DFT results

compound & space group & method & electron-phonon coupling constant λ \\
\hline
N5ScZr4 & I4/m & linear response in r²SCAN & 0.65 \\